Calculations on an O vacancy near the interface of amorphous Al2O3 on monolayer WSe2 (4.9 Å into the amorphous Al2O3 from interface 2, at a site bonded to 3 Al) with HSE06+D3(BJ) (remark: one site in one model; shallow levels aren't counted; a lower structure may be missing) yield a stable charge with the Fermi level at the VBM of monolayer WSe2 of 2 e and a stable charge with the Fermi level at the CBM of monolayer WSe2 of 0.00 e.